According to DFT (PBEsol), Zr2SiN4 [Imma] has a hole mass (harmonic mean over directions) of 0.565 m_e. At the r²SCAN+D3(BJ) level, Br6 Cs1 Ge2 K1 [Pm] (uniaxially strained by -3% along [100], zero transverse strain) (remark: doubtful) shows a hole mass (harmonic mean over directions) of 2.157 m_e. According to PBE+D3(BJ), Ga1 In1 S2 [P3m1] has a hole mass (harmonic mean over directions) of 0.343 m_e. At the GFN1-xTB (tight binding) level, B2 N1 P1 [P-6m2] (remark: doubtful: it relaxed to a cell whose proportions differ from the given one's by over 8%) shows a hole mass (harmonic mean over directions) of 0.206 m_e. At the WC level, Br1 Pb1 S2 Sb1 [C2/m] (uniaxial strain ∥ [100]: +1%) shows a hole mass (harmonic mean over directions) of 0.852 m_e, an energy relative to the unstrained cell of 0.325 meV/atom and a uniaxial stress, positive in tension of 0.378 GPa. At the DFT-LDA level, Ge1 O4 Ti1 [Pmn21] shows a hole mass (harmonic mean over directions) of 1.711 m_e. At the DFT (PBEsol) level, TaNbO5 [P21/m] (-3% biaxial strain in the (001) plane) (remark: doubtful) shows a hole mass (harmonic mean over directions) of 2.055 m_e. At the rSCAN level, Al2 Lu1 O6 Y1 [Fm-3m] shows a hole mass (harmonic mean over directions) of 0.750 m_e. At the r²SCAN+rVV10 level, Al3 O8 Sc1 Zn2 [Cm] (remark: doubtful) shows a hole mass (harmonic mean over directions) of 2.126 m_e. According to optB86b-vdW, zinc-blende SiGe [F-43m] (-1% uniaxial strain along [111]) has a hole mass (harmonic mean over directions) of 0.149 m_e, an energy relative to the unstrained cell of 1.106 meV/atom and a uniaxial stress, positive in tension of -1.595 GPa. According to DFT (PBEsol), Cd5 S3 Se2 [R3m] has a hole mass (harmonic mean over directions) of 0.228 m_e. At the vdW-DF-cx level, Pb2HfZrO6 [R3m] (remark: doubtful) shows a hole mass (harmonic mean over directions) of 0.943 m_e. At the revPBE+D3(BJ) level, O2 Sn1 Zn1 [P4mm] (remark: doubtful) shows a hole mass (harmonic mean over directions) of 1.140 m_e. At the PBE+D3(BJ) level, a sheet of Sb2Se2Te (+0.8% biaxial strain in its plane) shows a hole mass (harmonic mean over directions) of 0.473 m_e. At the SCAN level, Al3 In1 N4 [Cm] shows a hole mass (harmonic mean over directions) of 0.685 m_e. According to PBE+D3, Be1 Cd2 Se4 Zn1 [Pm] ((100)-plane biaxial strain: +0.75%) has a hole mass (harmonic mean over directions) of 0.276 m_e. At the r2SCAN meta-GGA level, K2 Nb1 O6 Ta1 [R3m] ((0001)-plane biaxial strain: -0.75%) (remark: doubtful) shows a hole mass (harmonic mean over directions) of 1.434 m_e. According to DFT (PBE), Mg1 O2 Zn1 [P3m1] (under 10 GPa pressure) has a hole mass (harmonic mean over directions) of 0.849 m_e. According to r2SCAN meta-GGA, Br1 K1 O3 [R3m] has a hole mass (harmonic mean over directions) of 1.807 m_e. According to RPBE, O5 Sb1 Ta1 [Amm2] has a hole mass (harmonic mean over directions) of 2.010 m_e. At the r2SCAN meta-GGA level, β-silicon(IV) bromide (under 1 GPa pressure) (remark: doubtful) shows a hole mass (harmonic mean over directions) of 2.969 m_e. At the DFT (PBE) level, As2 Ga3 P1 [P3m1] (under 4 GPa pressure) shows a hole mass (harmonic mean over directions) of 0.159 m_e. According to revPBE, Ge1 In2 O7 Si1 [Cm] (remark: doubtful) has a hole mass (harmonic mean over directions) of 2.342 m_e. According to PBE+D3(BJ), Bi1 S1 Sb1 Te2 [R3m] has a hole mass (harmonic mean over directions) of 0.167 m_e, a shear modulus (Hill average) of 24.04 GPa, a Young's modulus (Hill average) of 60.16 GPa, an elastic constant C11 of 81.17 GPa and an elastic constant C12 of 25.84 GPa.